## NaFeO2 (Pc), Mn substituting for Fe, 1 in 8
optB88-vdW results
net μ_spin per cell: 1 Bohr magnetons
largest local magnetic moment (spin contribution): 3.602 Bohr magnetons

## RbK5As2 (P3m1), (11-20) surface, 5.8 Å film
HSEsol results
remark: doubtful: it includes the strain energy of another functional's geometry
surface energy σ: 0.17 J/m²

## tetragonal V-Co-Au compound V2Co2Au (P4/mbm)
r2SCAN results
electronic DOS in a window of about ±0.4 eV centered on the Fermi energy: 0.921 states/eV per atom

## monoclinic strontium tin sulfide (SrSnS2) (P21/m), (010) surface, slab thickness = 6.2 Å
PBEsol+D3(BJ) results
electron affinity (EA): 3.55 eV